Formula & Symmetry & Theory & Bulk elastic modulus [GPa] \\
\hline
2H-vanadium ditelluride & No. 194 & rVV10 & 35 \\